First-principles data

Sn3Br2I4 (P-3m1), Se substituting for Br, 12.5% Se | r²SCAN+rVV10 (remark: doubtful: the moment doesn't fit the electron count, so bands are partly filled on this k-mesh) | total spin moment m_s of the cell 0.564 μ_B | maximum spin magnetic moment on a single atom 0.141 μ_B
monoclinic Co2Ge3O8 (C2/m, monoclinic), substitutional tin on the germanium site (Sn_Ge) (site 2 of 2), 1 in 6 | GGA-PBEsol | total spin moment m_s of the cell 12 μ_B | maximum spin magnetic moment on a single atom 2.476 μ_B
monoclinic H2CuSe2O6 (P21/c, monoclinic), substitutional bismuth on the copper site (Bi_Cu), 1 in 4 | r²SCAN (remark: not the ground state) | total spin moment m_s of the cell 2 μ_B | maximum spin magnetic moment on a single atom 0.531 μ_B
RaSb2O6 (P-31m), Ge substituting for Sb, 1 in 12 | GGA-PBEsol (remark: doubtful: the cell isn't fully relaxed) | total spin moment m_s of the cell 1 μ_B | maximum spin magnetic moment on a single atom 0.115 μ_B
stannite-type copper zinc germanium sulfide, substitutional iron on the copper site (Fe_Cu), 1 in 10 | r²SCAN+rVV10 | total spin moment m_s of the cell 3 μ_B | maximum spin magnetic moment on a single atom 2.722 μ_B
MnO (R-3m), neutral O vacancy, under -3.6% of biaxial strain in the (0001) plane, 28-atom cell | AM05+U | total spin moment m_s of the cell 0.000 μ_B | maximum spin magnetic moment on a single atom 4.590 μ_B
rhombohedral VGa3O7 (R3m, rhombohedral), substitutional cadmium on the gallium site (Cd_Ga), 1 in 9 | r²SCAN | total spin moment m_s of the cell 0.999 μ_B | maximum spin magnetic moment on a single atom 0.232 μ_B
monoclinic arsenic triselenide (C2/m, monoclinic), substitutional titanium on the arsenic site (Ti_As) (3-fold site), 1 in 12 | r²SCAN+rVV10 | total spin moment m_s of the cell 1 μ_B | maximum spin magnetic moment on a single atom 0.773 μ_B
rhombohedral ScYN2 (R-3m, rhombohedral), neutral vacancy on the yttrium sublattice (V_Y), 28-atom cell | GGA-PBEsol (remark: doubtful: the moment doesn't fit the electron count, so bands are partly filled on this k-mesh) | total spin moment m_s of the cell 1.352 μ_B | maximum spin magnetic moment on a single atom 0.175 μ_B
trigonal AgFrGeF6 (P312, trigonal), neutral native fluorine interstitial (F_i), 27-atom cell | r²SCAN | total spin moment m_s of the cell 1 μ_B | maximum spin magnetic moment on a single atom 0.325 μ_B
alpha-manganese molybdate, substitutional aluminum on the manganese site (Al_Mn) (site 2 of 2), 25% Al | MGGAC (remark: not the ground state) | total spin moment m_s of the cell 16 μ_B | maximum spin magnetic moment on a single atom 4.475 μ_B
wurtz-stannite CdAg2SiS4, substitutional niobium on the silver site (Nb_Ag), 1 in 8 | GGA-PBEsol | total spin moment m_s of the cell 3.926 μ_B | maximum spin magnetic moment on a single atom 1.728 μ_B
SnSi2N4 (Pm), Sb substituting for Si (site 3 of 4), 1 in 8 | r²SCAN | total spin moment m_s of the cell 0.999 μ_B | maximum spin magnetic moment on a single atom 0.325 μ_B
monoclinic lanthanum(III) tungstate (C2/c, monoclinic), substitutional bismuth on the tungsten site (Bi_W) (4-fold site), 1 in 6 | TM | total spin moment m_s of the cell 1 μ_B | maximum spin magnetic moment on a single atom 0.186 μ_B
open-framework silicon (Si24) (Cmcm, orthorhombic), cobalt at a substitutional site (Co_Si) (site 1 of 3), 1 in 60 | TM | total spin moment m_s of the cell 1 μ_B | maximum spin magnetic moment on a single atom 0.727 μ_B
Cs3ZnH5 (I4/mcm), Au substituting for Zn, 1 in 4 | BEEF-vdW | total spin moment m_s of the cell 1.001 μ_B | maximum spin magnetic moment on a single atom 0.284 μ_B